First-principles data

## AlSc in Pm-3m, Mo diffusing by the vacancy mechanism, Al-site species + V_Al pair, chemical-potential range cut off by elemental precipitation or spontaneous vacancies, stability against other compounds not imposed
DFT-r2SCAN results
remark: this method missed its lab check; the whole cell distorts, so it may depend on the cell's size; an upper bound; diffusion in real samples may be far faster
E_a for diffusion, equilibrium c_v, Sc-rich: 3.52 eV
E_a for diffusion, equilibrium c_v, Al-rich: 4.51 eV

## ruthenium aluminide (RuAl) in Pm-3m, W diffusing by the vacancy mechanism, initial W substitution on the Ru sublattice with an Ru vacancy, most stable pair places W on an Al site, chemical-potential bounds set by the pure elements or zero vacancy formation energy, no other compounds considered
PBEsol on r2SCAN geometries results
remark: the same calculation in r2SCAN missed its lab check; an upper bound; diffusion in real samples may be far faster
E_a for diffusion, equilibrium c_v, Ru-rich: 3.79 eV
E_a for diffusion, equilibrium c_v, Al-rich: 2.54 eV

## ruthenium monosilicide (RuSi) in Pm-3m, Si vacancy diffusion, self-diffusion, chemical potentials bounded by the elemental phases or spontaneous vacancy formation, competing compounds not considered
optB86b-vdW on r2SCAN geometries results
remark: the same calculation in r2SCAN missed its lab check; diffusion in real samples may be far faster
E_a for diffusion, equilibrium c_v, Ru-rich: 1.76 eV
E_a for diffusion, equilibrium c_v, Si-rich: 2.36 eV

## Ni2Si in Pnma, Mn migration by the vacancy mechanism, on Ni's site, paired with a vacancy of Ni, axes b < a < c, rich limits set by the pure elements or spontaneous vacancies, ignoring other compounds
optB86b-vdW on r2SCAN geometries results
remark: the same calculation in r2SCAN missed its lab check; diffusion in real samples may be far faster
E_a for diffusion, equilibrium c_v, Ni-rich: 2.38 eV
E_a for diffusion, equilibrium c_v, Si-rich: 1.57 eV

## Hf in P63/mmc, Nb migration by the vacancy mechanism, on Hf's site, paired with a vacancy of Hf
PBEsol on r2SCAN geometries results
remark: the same calculation in r2SCAN missed its lab check on differences between solutes
intrinsic diffusion activation energy (equilibrium vacancies): 3.01 eV
activation energy of diffusion at a fixed vacancy concentration: 0.65 eV

## tungsten carbide (WC) in P-6m2, Ca diffusing by the vacancy mechanism, W-site species + V_W pair, chemical-potential range cut off by elemental precipitation or spontaneous vacancies, stability against other compounds not imposed
PBEsol on r2SCAN geometries results
remark: the same calculation in r2SCAN missed its lab check; may not be converged with the cell's size; diffusion in real samples may be far faster
E_a for diffusion, equilibrium c_v, W-rich: 9.76 eV
E_a for diffusion, equilibrium c_v, C-rich: 9.27 eV

## purple plague (AuAl2) in Fm-3m, La diffusing by the vacancy mechanism, Al-site species + V_Al pair, chemical-potential range cut off by elemental precipitation or spontaneous vacancies, stability against other compounds not imposed
RPBE on r2SCAN geometries results
remark: the same calculation in r2SCAN missed its lab check; an upper bound; diffusion in real samples may be far faster
E_a for diffusion, equilibrium c_v, Au-rich: 0.45 eV
E_a for diffusion, equilibrium c_v, Al-rich: 1.08 eV

## molybdenum disilicide (MoSi2) in I4/mmm, La diffusing by the vacancy mechanism, Si-site species + V_Si pair, chemical-potential range cut off by elemental precipitation or spontaneous vacancies, stability against other compounds not imposed
RPBE on r2SCAN geometries results
remark: the same calculation in r2SCAN missed its lab check; may not be converged with the cell's size; diffusion in real samples may be far faster
E_a for diffusion, equilibrium c_v, Mo-rich: 1.02 eV
E_a for diffusion, equilibrium c_v, Si-rich: 1.71 eV

## rhodium aluminide (RhAl) in Pm-3m, In diffusing by the vacancy mechanism, Al-site species + V_Al pair, chemical-potential range cut off by elemental precipitation or spontaneous vacancies, stability against other compounds not imposed
PBEsol on r2SCAN geometries results
remark: the same calculation in r2SCAN missed its lab check; diffusion in real samples may be far faster
E_a for diffusion, equilibrium c_v, Rh-rich: 2.07 eV
E_a for diffusion, equilibrium c_v, Al-rich: 4.00 eV

## trimolybdenum silicide (Mo3Si) in Pm-3n, Ru diffusing by the vacancy mechanism, Mo-site species + V_Mo pair, chemical-potential range cut off by elemental precipitation or spontaneous vacancies, stability against other compounds not imposed
PBEsol on r2SCAN geometries results
remark: the same calculation in r2SCAN missed its lab check; an upper bound; diffusion in real samples may be far faster
E_a for diffusion, equilibrium c_v, Mo-rich: 4.89 eV
E_a for diffusion, equilibrium c_v, Si-rich: 4.39 eV

## hafnium carbide (HfC) in Fm-3m, Hf vacancy diffusion, self-diffusion, chemical potentials bounded by the elemental phases or spontaneous vacancy formation, competing compounds not considered
RPBE on r2SCAN geometries results
remark: the same calculation in r2SCAN missed its lab check; a lower path may be missing; diffusion in real samples may be far faster
E_a for diffusion, equilibrium c_v, Hf-rich: 12.04 eV
E_a for diffusion, equilibrium c_v, C-rich: 10.92 eV

## divanadium nitride (V2N) in P-31m, Re diffusing by the vacancy mechanism, at a V lattice site with a paired V vacancy, rich limits bounded by the pure elements or by spontaneously forming vacancies, no competing compounds included
RPBE on r2SCAN geometries results
remark: the same calculation in r2SCAN missed its lab check; diffusion in real samples may be far faster
E_a for diffusion, equilibrium c_v, V-rich: 5.36 eV
E_a for diffusion, equilibrium c_v, N-rich: 4.09 eV